Simulation summary

According to HSE06 on r2SCAN+rVV10 geometries, antipolar orthorhombic Pbca HfO2 with a lanthanum cation fraction of 6.25% and a compensating oxygen-vacancy concentration of 1.56% of O sites (stress-free, Hf30La2O63 SQS supercell, one configuration) (remark: not checked against measurements) has a highest filled level relative to the polar Pca21 phase's (aligned at the anions) of -0.03 eV and a lowest empty level relative to the polar Pca21 phase's (aligned at the anions) of 0.07 eV. At the ωB97X-D3(BJ) level, gaseous WF6(SMe2)⁻ (doublet, in loosely held pieces, anion of: (dimethyl sulfide)hexafluorotungsten) shows a Hirshfeld charge on the W atom of 0.70 e, a least positive Hirshfeld charge on one F atom of -0.29 e, a most positive Hirshfeld charge on one F atom of -0.24 e, a Hirshfeld spin population on the W atom of 0.78, a lowest Hirshfeld spin population on one F atom of 0.00 and a highest Hirshfeld spin population on one F atom of 0.05. According to r2SCAN+rVV10, the reaction Ru(chd)(CO)3 → Ru(chd)(CO)2* + CO (Ru(chd)(CO)3 = tricarbonyl(1,3-cyclohexadiene)ruthenium) at a full inhibitor layer of butanal (bound by butanal → C4H8O*; 0.9 per nm²) on a-Si3N4 with an areal density of 4.3 per nm² for NH2 and 4.3 per nm² for NH (in-plane cell area 1.16 nm²) (remark: not checked against measurements; its edge-sharing tetrahedra may be unusually reactive; one patch of a glass that a learned potential made; the slab has a lower form) has a reaction energy (from the separated reactants to the adsorbed products) of 0.20 eV and a reaction energy (from the separated reactants to the separated products) of 0.44 eV. At the DFT (r2SCAN) level, H_i in a-In-Zn-O (In:Zn = 1:1) (q = -1, H–Zn = 1.61 Å, H–In = 2.04 Å, nearest O at 2.47 Å from H) (remark: a learned potential made the glass; this method's wavenumbers just missed their lab check) shows a highest harmonic wavenumber of H of 1580 cm-1 and a Bader charge of H of -0.44 e. At the harmonic transition-state theory on RPBE//rev-vdW-DF2 level, the surface step CHCHC* + O* → CCHC* + OH* on the (211) face of rhodium (remark: a much lower path may exist) shows a log10 of the forward rate constant in s⁻¹ (200 °C, per site at unit coverages) of -4.8, a log10 of the forward rate constant in s⁻¹ (300 °C, per site at unit coverages) of -1.6, a log10 of the forward rate constant in s⁻¹ (400 °C, per site at unit coverages) of 0.6 and a log10 of the backward rate constant in s⁻¹ (300 °C, per site at unit coverages) of 0.9. At the LAK ΔSCF on r2SCAN geometries level, the O atom (of those within 4 Å) whose 1s level changes most at interstitial H (charge -1) in amorphous InGaZnO4 (remark: not checked against measurements; a learned potential made the glass; without the cell's charged background, about 0.2 eV higher per unit of positive charge; some sites aren't minima in HSE06; some sites include a lasting rearrangement of the glass; most sites probably have a lower form) shows a core-level O 1s binding-energy shift (relative to its element's mean in the defect-free film, mean over 63 sites) of -0.32 eV, a core-level O 1s binding-energy shift (relative to its element's mean in the defect-free film, lowest of 63 sites) of -1.22 eV, a core-level O 1s binding-energy shift (relative to its element's mean in the defect-free film, highest of 63 sites) of 0.84 eV, a core-level O 1s binding-energy shift (relative to its element's mean in the defect-free film, mean over the 3 sites where it's bonded to 2 Ga and 1 Zn) of -0.31 eV, a core-level O 1s binding-energy shift (relative to its element's mean in the defect-free film, mean over the 4 sites where it's bonded to 1 Ga and 2 Zn) of -0.44 eV and a core-level O 1s binding-energy shift (relative to its element's mean in the defect-free film, mean over the 8 sites where it's bonded to 2 In and 1 Ga) of -0.60 eV. According to DD-PBE0 on HSE06 geometries, a Cl(O) center in m-zirconia (charge 0, spin 1/2, on the O site with 3 Zr at a mean 2.09 Å, about C1 symmetry, nucleus: Zr with 7 O at 2.06 to 2.30 Å, 3.3 Å from the atom with the most spin) (remark: hardly checked against measurements for such a metal; much of the isotropic part may be the PAW potential's error; the isotropic part is numerically unsure by about 3 MHz; the orbital term is left out, and may be large; the isotropic part lacks core polarization) has an isotropic ⁹¹Zr hyperfine coupling a of 4.80 MHz. According to hybrid DFT (HSE06), the O(C)-v(C) complex in 3C-silicon carbide (lowest-energy structure taken separately for each charge) (remark: not checked against measurements) has a transition level above the valence band top at a hydrostatic volume change of -1.5% (+2/+1) of 1.370 eV, a transition level above the valence band top at a hydrostatic volume change of +1.5% (+2/+1) of 1.396 eV, a transition level above the valence band top at -2% biaxial strain in the (001) plane in the most favourable orientation (+2/+1) of 1.305 eV, a transition level above the valence band top at +2% biaxial strain in the (001) plane in the most favourable orientation (+2/+1) of 1.242 eV, a transition level above the valence band top at -1% strain under uniaxial stress along [110] in the most favourable orientation (+2/+1) of 1.274 eV and a transition level above the valence band top at +1% strain under uniaxial stress along [110] in the most favourable orientation (+2/+1) of 1.363 eV. At the PBE0-D3(BJ)/SMD//B3LYP-D4 level, aqueous-phase Ge–O bond scission by F⁻ in the Ge(OH)3-OSi(OH)3 model cluster for the oxide of SiGe (explicit solvation by 3 further H2O, 1 mol dm⁻³ etchant, by an associative mechanism) (remark: this method missed its lab check; the change with temperature is unreliable) shows a log10 of the Eyring rate per bond in s⁻¹ (80 °C, 1 mol/L of etchant) of 4.1. According to PBEsol ΔSCF on r2SCAN+rVV10 geometries, a surface Cl atom (bonded to Si; level with the surface's top heavy atom; one of 4 alike) of Cl-terminated α-cristobalite SiO2(101) (4.9 Cl/nm²) (remark: its lab check passed, but had no case like this) has a core-level Cl 2p3/2 binding energy (from the vacuum level, calibrated to one measured line) of 205.90 eV. According to DFT (r2SCAN), an O atom (bonded to 1 In and 2 Ga; 3.90 Å from the defect) at an O vacancy (charge 0; the missing O was bonded to 2 In and 1 Zn; nearest metals In at 1.7 Å, Zn at 1.8 Å, In at 1.9 Å, In at 3.3 Å and Zn at 3.3 Å) in amorphous In-Ga-Zn-O (In:Ga:Zn = 3:1:1) (remark: such values missed their lab check; a learned potential made the glass; it may ionize in a larger cell; includes a lasting rearrangement of the glass) has a quadrupole coupling C_Q of ¹⁷O of 3.38 MHz and a field-gradient asymmetry η of 0.18. According to DFT (PBEsol), (0001) cleavage through a layer of substitutional Li on Co sites in cobalt in P63/mmc (Li areal density 4.78 nm⁻², i.e. 1 per 4 in-plane primitive cells, uncharged cell, interlayer spacing 1.98 Å at the cut) has a traction (at a rigid opening of 2.2 Å) of 6.18 GPa. According to hybrid DFT (HSE06), a-SiO2/a-InGaZnO4 interface with a nearby oxygen vacancy (site with 1 Ga and 2 In neighbors in amorphous InGaZnO4, 1.3 Å away from interface 1) (remark: one site in one model; not converged with the cell's size; a lower structure may be missing; this method missed its lab check) has an effective correlation energy U (charge +1) of -1.31 eV. At the DFT (r2SCAN) level, polar Pca2₁ HfO2 with cation-site fractions of 6.25% Al and 6.25% V (cell and ions relaxed to zero stress, single Hf28Al2V2O64 SQS cell, single-domain state, 1 along the long axis, 3 along P measured from the fluorite phase) (remark: not checked against measurements) shows a piezoelectric constant e33 of -2.11 C/m², a piezoelectric constant e31 of -3.50 C/m², a piezoelectric constant e32 of -1.66 C/m², a piezoelectric constant e15 of -0.66 C/m² and a piezoelectric constant e24 of 0.74 C/m². At the DFT (r2SCAN) level, tantalum dihydride in Fm-3m shows a lattice constant a of 4.511 Å. At the DFT (r2SCAN) level, (La, Ti)-codoped Hf0.5Zr0.5O2 in the antipolar Pbca structure (12.5% and 6.25% cation substitution, respectively, with compensating vacancies at 3.12% of O sites) (stress-free, Hf13Zr13La4Ti2O62 SQS supercell, one configuration) (remark: not checked against measurements) shows an energy relative to the polar Pca21 phase of -14.7 meV per formula unit. At the ωB97M-V//ωB97X-D3(BJ) level, the gas-phase oxidative addition Ru(CH2CHCHCH2)(CO)2 + NH3 → RuH(CH2CHCHCH2)(NH2)(CO)2 shows a Eckart tunneling factor at the highest transition state (100 °C) of 1.9, a Eckart tunneling factor at the highest transition state (200 °C) of 1.5, a Eckart tunneling factor at the highest transition state (300 °C) of 1.3 and a Eckart tunneling factor at the highest transition state (400 °C) of 1.2. According to rev-vdW-DF2, an ordered monolayer of the alcohol C12H26O (R-OH → RO* + H*, R = dodecyl, H* on a surface anion) on clean Cu2O(111) surface (4.84 molecules per square nanometre, with 3 in the computational cell) (remark: this kind of calculation missed its lab check; such tilts were far too large; a non-stoichiometric surface may be more stable; not every molecule is bonded to the surface; protons moved, so the layer isn't quite the equation's product; includes a rearrangement of the surface) has a mean tilt of the tails from the surface normal of 32 degrees. At the r2SCAN molecular dynamics level, the recoil ejection of SiCl from the surface of Si0.5Ge0.5(100)-(2×1), with one Cl on each dimer atom (kick along the outward normal to the group SiCl as a whole, which has 1 Si-Si and 2 Si-Ge bonds to the surface and whose Si lies 2.05 Å below the highest atom, 1.22 nm² cell at 0 K) (remark: not checked against measurements) shows an outward kinetic energy left to the SiCl once it has escaped (estimated after a recoil of 7.958 eV) of 0.22 eV and an outward kinetic energy left to the SiCl once it has escaped (estimated after a recoil of 8.396 eV) of 0.83 eV. According to r2SCAN+rVV10, the reaction OH* + MeSO3H → O3SMe* + H2O (surface group's replacement) on hydroxylated hexagonal La2O3(0001), with 10.0 OH per nm² (1.20 nm² cell) (remark: not checked against measurements; no saddle was found; the product isn't quite the equation's) has an activation barrier (from the start of the path) of 0.00 eV and an overall barrier (largest rise from any state to a later one, desorption included) of 0.22 eV. At the harmonic transition-state theory on r2SCAN+rVV10//rev-vdW-DF2 level, cyclo[C(CH(CH2)2)CHCC(CH3)(O)CHCH](ads) → cyclo[C(CH(CH2)2)CCHC(CH3)(O)CCH](ads) + H(ads) on Ru(10-15) (remark: the same calculation in rev-vdW-DF2 missed its lab check on barriers) shows a log10 of the forward rate constant in s⁻¹ (200 °C) of 5.8, a log10 of the forward rate constant in s⁻¹ (300 °C) of 7.1, a log10 of the forward rate constant in s⁻¹ (400 °C) of 8.1 and a log10 of the backward rate constant in s⁻¹ (300 °C, per site at unit coverages) of 5.1. At the ωB97M-V/SMD//B3LYP-D4 level, the aqueous cleavage of the Si-H bond of SiH(SiH3)2-H (a cluster model of silicon) by F⁻ (3 further explicit waters, etchant at 1 mol/L, associative path) (remark: this method missed its lab check) shows a Gibbs energy barrier at 25 °C (largest rise from the reactants or any minimum reached first) of 117.4 kJ/mol, a log10 of the Eyring rate per bond in s⁻¹ (25 °C, 1 mol/L of etchant) of -7.8 and a log10 of the second-order Eyring rate constant per bond in L mol⁻¹ s⁻¹ (25 °C, dilute limit) of -7.8. At the optB88-vdW//rev-vdW-DF2 level, SiCH3 adsorbed on W(110) (remark: the same calculation in rev-vdW-DF2 missed its lab check) shows a formation energy (against CH4(g), SiH4(g) and H2(g)) of -1.42 eV. At the B2GP-PLYP-D3(BJ)//ωB97X-D3(BJ) level, the gas-phase dissociative electron attachment e⁻ + SnH2Me2 → SnHMe2 + H⁻ (remark: not checked against measurements) shows a thermochemical threshold energy at 0 K of 2.65 eV. According to CCSD(T)//ωB97X-D3(BJ), gas-phase HN3 fragmenting into NNN and atomic hydrogen (parent molecule: hydrazoic acid) (remark: not checked against measurements) has a bond dissociation energy at 0 K of 3.80 eV. At the r2SCAN+rVV10//rev-vdW-DF2 level, a (331) slab of cobalt disilicide in Fm-3m (outer planes as cut: Co/Si/Si/Co at depths of 0.0/0.3/0.9/1.2 Å) (remark: not checked against measurements) shows a work function of 4.6 eV. When CoSi2 (Fm-3m) is measured, the work function is 4.4 eV (approximate mid-value of reported values). According to transition-state theory on optB88-vdW//r2SCAN+rVV10 (no better than guessing on published processes), the initial uptake of tetrakis(dimethylamido)hafnium after the inhibitor benzotriazole (100 Pa; a layer with a one-molecule gap in each cell wherever it stays) on bare Cu(111) versus amorphous SiO2 with 4.1 OH per nm² (precursor at 10 Pa) (remark: r2SCAN+rVV10 missed its lab check on sticking probabilities; first steps on ideal surfaces, not a film's selectivity; one patch of a glass that a learned potential made; the limits are for a further step that takes 1 s or no time; the slab has a lower form; this approach missed its lab check on selectivity; uptake on Cu(111) may be too high; uptake on SiO2 may be too low) has a lower limit of log10 of the uptake rate on Cu(111) over that on SiO2 (250 °C) of -16.2, a lower limit of log10 of the uptake rate on Cu(111) over that on SiO2 (350 °C) of -15.1, a upper limit of log10 of the uptake rate on Cu(111) over that on SiO2 (250 °C) of -15.1 and a upper limit of log10 of the uptake rate on Cu(111) over that on SiO2 (350 °C) of -12.9. According to optB88-vdW//rev-vdW-DF2, the Al(CH3)3* + RuCl4* → Al(CH3)3Cl* + RuCl3* step on the (100) surface of RuAl with Al termination (remark: this method puts whole depositions too far uphill; an adsorbate has partly split; a bond is so stretched that an adsorbate may be little more than its pieces) has a reaction energy (each species adsorbed separately) of -0.18 eV. At the HSE06 on r2SCAN geometries level, an O atom (bonded to 1 In and 2 Ga; 2.44 Å from the defect) at an O vacancy holding one H (charge -1; as H on metal; the missing O was bonded to 1 In and 3 Ga; nearest metals In at 2.0 Å, Ga at 2.1 Å, Ga at 2.2 Å, Ga at 2.4 Å and Ga at 3.2 Å) in amorphous ternary oxide containing indium and gallium in a mole ratio of 1 to 2 (remark: such values missed their lab check; a learned potential made the glass; metals trap two of the electrons, and in HSE06 such forms are almost never as stable as charge +1) shows a quadrupole coupling C_Q of ¹⁷O of 5.50 MHz. According to PBE0-D3(BJ)/SMD//B3LYP-D4 with 12 explicit outer waters, the aqueous equilibrium [MoO2(C2O4)(H2O)2] + C2H2O4 ⇌ [MoO2(C2HO4)2(H2O)2] (ligand, in any protonation state: oxalate) (remark: not checked against measurements, and ωB97M-V/SMD's mean absolute error on binding constants is 1.8 log units; a species often fell apart among outer waters) has a log10 of the equilibrium constant at 25 °C of -8.2. According to rev-vdW-DF2, W substituting for one Si atom at a depth of 4.5 Å in Si-terminated IrSi(011) (lattice parameters b < a < c) (remark: a whole plane shifted sideways, so it may depend on the slab's size) has a height of W above the clean surface's top atoms of -4.49 Å, a displacement of W from the lattice site of 0.52 Å, a distance from W to the nearest Ir of 2.44 Å, a distance from W to the nearest Si of 2.88 Å, a Bader charge of W of 1.18 e and a largest displacement of a host atom of 0.58 Å. According to DFT-LDA, Zn-doped wurtzite BeO with Zn on 4.17% of cation sites (stress-free, Be46Zn2O48 SQS supercell, one configuration) (remark: not checked against measurements) has an electromechanical coupling kt² of 0.7 %.